DFT results

alpha-Al2O3 (R-3c), interstitial H
functional: DD-RSH-CAM
remark: this method missed its lab check
maximum stable charge state: 1 e
minimum stable charge state: -1 e

the aqueous conversion of [Mn(HO2)(H2O)5]⁺ (octahedral, sextet, ligand bound by 1 O, protonated at O) to [Mn(H2O2)(OH)(H2O)3]⁺ (trigonal bipyramidal, sextet, ligand bound by 1 OH, protonated at O and coordinated O), balanced by liquid water; ligand, in any protonation state: peroxide
functional: r²SCAN-D4/SMD//B3LYP-D4 with no outer waters
remark: not checked against measurements
standard Gibbs energy difference (products − reactants) at 25 °C: 17.1 kJ/mol

Y_Hf–V_O complex at the 180° (010) domain wall in orthorhombic Pca2_1 Hf₀.₅Zr₀.₅O₂, with the tetragonal pattern reversed and the polar layers in register, which is locally Pbca, cations ordered in planes that alternate along c, charge +1, defect at (0, 0, 0) and (-0.25, -0.25, 0.25) of the non-polar parent's cell, 3-fold O site, one defect per 53 Å² of wall
functional: r²SCAN+rVV10
remark: the defect changes its form as the wall passes
shortest bond distance around Y in the more stable domain: 2.17 Å
Bader charge of Y in its preferred domain: 2.22 e

wz-ZnO with a cation-site Be concentration of 16.7%, zero stress, one Zn₄₀Be₈O₄₈ SQS supercell, coherent switching path through the planar layered-hexagonal structure
functional: r²SCAN+rVV10
remark: not checked against measurements
polarization switching barrier: 170.3 meV per formula unit
energy difference between the reversed and initial states at fixed dopant positions: -0.3 meV per formula unit
Ps along c (ΔP/2): 90.6 μC/cm2

amorphous HfO₂ film surface with an areal OH density of 6.7/nm², reaction Hf(NMe2)4 → HfC8H24N4(H)* (in which the surface's O-H bond parts, with what it took from the surface in brackets; Hf(NMe2)4 = tetrakis(dimethylamido)hafnium) at a full inhibitor layer of chlorotrimethylsilane (bound by SiMe3Cl + H* → SiC3H9* + HCl; 2.5 per nm²), slab cell with a surface area of 1.19 nm²
functional: optB88-vdW//r²SCAN+rVV10
remark: not checked against measurements; a product has no bond to the surface, and might desorb; one patch of a glass that a learned potential made
final-state energy with products adsorbed, relative to reactants at infinite separation: -1.02 eV

gaseous HfF4(SMe2)⁻, doublet, in loosely held pieces, anion of: (dimethyl sulfide)tetrafluorohafnium
functional: ωB97X-D3(BJ)
zero-point energy: 2.128 eV

tetragonal PbTiO₃ (P4mm, no. 99), Cu_Pb, atoms exchanged with reservoirs of the pure elements
functional: r²SCAN with HSE06 band edges
remark: not checked against measurements
formation energy with the Fermi level at midgap: 1.81 eV
most stable charge state with the Fermi level at midgap: 0.00 e

gaseous HfCp2Br2, name: dibromobis(cyclopentadienyl)hafnium
functional: binary-encounter-Bethe (BEB) theory on Hartree-Fock orbitals with an ωB97M-V threshold
remark: not checked against measurements; Hartree-Fock's electronic state may differ from DFT's
total electron-impact ionization cross section at 70 eV: 32.5 Å²
total electron-impact ionization cross section at 100 eV: 31.2 Å²
total electron-impact ionization cross section at 200 eV: 24.3 Å²
total electron-impact ionization cross section at 500 eV: 14.1 Å²
total electron-impact ionization cross section at 1000 eV: 8.51 Å²

Al1 N1, Sn_Al, net spin moment: 0 μB for charge +1, 1 μB for charge 0
functional: DFT-r2SCAN
remark: one charge is never the lowest (negative U); such energies were too low in their lab check
vertical electron photoionization energy of the defect in charge state 0: 2.00 eV
Eem^vert (h⁺ capture, initial q = 0): 2.90 eV

amorphous In-Ga-Zn oxide (In:Ga:Zn = 2:3:1), O atom (bonded to 2 In and 2 Ga; to 2 In and 1 Ga without the defect; 3.32 Å from the defect) at an O vacancy holding one H (charge -1; as H on metal; the missing O was bonded to 2 In, 1 Ga and 1 Zn; nearest metals In at 1.5 Å, In at 1.8 Å, In at 2.6 Å, In at 2.8 Å and Ga at 3.4 Å)
functional: HSE06 on r²SCAN geometries
remark: such values missed their lab check; a learned potential made the glass; metals trap two of the electrons, and in HSE06 such forms are almost never as stable as charge +1
C_Q(¹⁷O): -3.63 MHz

gas-phase dissociative ionization e⁻ + Si(OH)(OEt)2 → Si(OH)(OEt)⁺ + OEt + 2 e⁻
functional: B2GP-PLYP-D3(BJ)//ωB97X-D3(BJ)
remark: not checked against measurements; a structure keeps a stray imaginary mode
thermochemical threshold Eth(0 K): 11.40 eV

yttrium-doped tetragonal Hf₀.₅Zr₀.₅O₂ (space group P42/nmc) with Y on 12.5% of its cation sites and compensating vacancies on 3.12% of its O sites, epitaxial constraint: polar phase (111), biaxial strain -2%, orientation of lowest energy for this phase, 1 SQS, Hf₁₄Zr₁₄Y₄O₆₂
functional: DFT (LDA)
remark: not checked against measurements
direction-averaged optical permittivity: 5.24

aqueous cleavage of the Si-O bond of SiF-O at a corner of the cage Si4O6, whose other corners bear H (a cluster model of SiO2) by water, associative mechanism, in pure water, 3 extra water molecules treated explicitly
functional: ωB97M-V/C-PCM//B3LYP-D4
remark: this method missed its lab check
free energy of the pre-reaction complex with respect to the isolated reactants at 25 °C: 22.8 kJ/mol
G(TS1) − G(separated reactants) for Si–O formation at 25 °C: 31.8 kJ/mol
relative Gibbs energy of intermediate 1 (adduct, 25 °C, separated reactants = 0): 20.3 kJ/mol
free energy of the hydrogen-transfer transition state TS2 with respect to the isolated reactants at 25 °C: 32.6 kJ/mol
Gibbs free energy of the second intermediate (adduct) relative to the separated reactants at 25 °C: 35.3 kJ/mol
Gibbs free energy of the product complex relative to the separated reactants at 25 °C: -62.9 kJ/mol

exchange reaction Nb(CH₃)₃Cl₂(g) + AlH₃(g) → NbH(CH₃)₂Cl₂(g) + AlH₂(CH₃)(g)
functional: r²SCAN-D4//ωB97X-D3(BJ)
remark: not checked against measurements
enthalpy change from reactants to products at 298 K: -12.9 kJ/mol

β-Si₃N₄(0001) covered with NH₂ (6.0 nm⁻²) and NH (6.0 nm⁻²), band of the antisymmetric N-H stretch of weakly hydrogen-bonded NH2 bonded to Si (2 modes per cell) at the reacting site before the step N-H* + SiMe2(NMe2)2 → N-SiMe2(NMe2)* + HNMe2, A_cell = 1.5 nm²
functional: r²SCAN+rVV10
remark: such values missed their lab check in r2SCAN+rVV10
intensity-weighted ⟨ν̃_harm⟩: 3600 cm⁻¹
harmonic frequency of the deuterated isotopologue (D replacing H): 2654 cm⁻¹

Mg single atom + V_S(top) in free-standing 1T-SnS₂ monolayer
functional: r²SCAN+rVV10
remark: not checked against measurements; a trap on the path costs more to leave; from below, a trap on the path costs more to leave
energy barrier for penetration through the sheet from above, measured from the landing site: 0.67 eV
bottom-to-top penetration barrier (Eb) from the as-landed adsorbed state: 1.29 eV

exchange reaction SiCl₄(g) + AlH₃(g) → SiHCl₃(g) + AlH₂Cl(g)
functional: transition-state theory with Eckart tunneling on ωB97M-V//ωB97X-D3(BJ)
remark: not checked against measurements
log10(k∞/k_coll) at 100 °C: -5.7
log10(k∞/k_coll) at 200 °C: -5.3
log10(k∞/k_coll) at 300 °C: -5.1
log10(k∞/k_coll) at 400 °C: -4.9

the gas-phase dissociative electron attachment e⁻ + GeMe(SiH3) → GeMe + SiH3⁻
functional: CCSD(T)//ωB97X-D3(BJ)
remark: not checked against measurements
thermochemical threshold Eth(0 K): 1.02 eV

gaseous MoCl3(NCMe)⁻, quintet, anion of: (acetonitrile)trichloromolybdenum
functional: ωB97X-D3(BJ)
Hirshfeld atomic charge of Mo: 0.27 e
Hirshfeld q_min(Cl): -0.46 e
Hirshfeld charge of the most positive chlorine atom: -0.44 e
Hirshfeld charge on the acetonitrile ligand: 0.10 e
unpaired spin population on molybdenum from Hirshfeld analysis: 3.45
Hirshfeld spin population on each Cl atom: 0.12

amorphous SiO₂ film surface with an areal OH density of 4.1/nm², reaction O-H* + MoO2Cl2 → O-MoO2Cl* + HCl at a full inhibitor layer of CF3COOH (bound by CF3COOH + OH* → C2O2F3* + H2O; 3.4 per nm²), less one molecule per cell,, slab cell with a surface area of 1.45 nm²
functional: HSE06-D3(BJ)//r²SCAN+rVV10
remark: not checked against measurements; one patch of a glass that a learned potential made; the slab has a lower form
transition-state energy referenced to the reactants at infinite separation: 0.32 eV
ETS − EIS, with the adsorbed state as initial state (IS): 1.09 eV
final-state energy with products adsorbed, relative to reactants at infinite separation: -0.26 eV
reaction energy including product desorption, relative to the separated reactants: 0.09 eV

the gas-phase reaction TeBr2 + NH3 → TeBr(NH2) + HBr
functional: transition-state theory on ωB97M-V//PBE0-D3(BJ)
remark: not checked against measurements; the barrier from the reactants' complex may be much higher
log10 of the pseudo-first-order rate constant in s⁻¹ at 100 Pa of co-reactant and 200 °C: -9.9
log10 of the pseudo-first-order rate constant in s⁻¹ at 100 Pa of co-reactant and 300 °C: -7.7
log10 of the pseudo-first-order rate constant in s⁻¹ at 100 Pa of co-reactant and 400 °C: -6.2

gas-phase reaction Cr(OAc)3 → Cr(OAc)2 + OAc
functional: r²SCAN-D4//PBE0-D3(BJ)
remark: not checked against measurements
DH_298 (bond dissociation enthalpy): 358.3 kJ/mol

elementary step CH₃OH* + * → CH₃* + OH* on tetragonal MoSi₂(112) with Si termination
functional: harmonic transition-state theory on rev-vdW-DF2
remark: this method missed its lab check on barriers
log10(k1/s⁻¹), forward step, T = 200 °C: 6.0
log10(k1/s⁻¹), forward step, T = 300 °C: 7.5
log10(k1/s⁻¹), forward step, T = 400 °C: 8.5
log10 of the backward rate constant in site⁻¹ s⁻¹ at 300 °C and unit coverages: -12.5
log10 of the reaction probability per gas-surface collision at 300 °C: -3.1

wz-Al₀.₇₅Sc₀.₂₅N with a cation-site Ga concentration of 8.33%, (0001) film, εxx = εyy = -3%, single SQS cell (Al₃₂Sc₁₂Ga₄N₄₈)
functional: DFT-PBEsol
remark: the same calculation in r2SCAN+rVV10 missed its lab check
kt²: 5.3 %